Computed values

formula	space group	case	functional	remark	result
monoclinic HfO2	P21/c	Al on Hf's site next to a vacancy of O, on the O site with 4 Hf neighbours at a mean 2.20 Å, net spin 0 μB at charge -1 and 1 μB at charge -2	hybrid DFT (HSE06)	the pair isn't bound at some charges; from an extrapolated curve; such barriers missed their lab check, and real ones can be far lower	Marcus barrier height for electron trapping at the defect with charge -1 0.14 eV
4H-CSi	-	substitutional vanadium on the silicon site complexed with a hydrogen interstitial defect, Si(k) site, total magnetization 1 μ_B (q = +1) and 2 μ_B (q = 0)	DFT (r2SCAN)	such barriers missed their lab check, and real ones can be far lower	Marcus barrier height for electron trapping at the defect with charge +1 0.69 eV; classical barrier for hole capture at charge state 0 (configuration-coordinate diagram) 0.36 eV; hole capture barrier from Marcus theory (initial charge state 0) 0.21 eV
diamond cubic Si	Fd-3m	Ge on Si's site next to interstitial N, net spin 1 μB at charge 0 and 0 μB at charge -1, in a metastable form at charge 0	DD-r2SCAN	other motions may carry the capture; such barriers missed their lab check, and real ones can be far lower	hole capture barrier from Marcus theory (initial charge state -1) 0.08 eV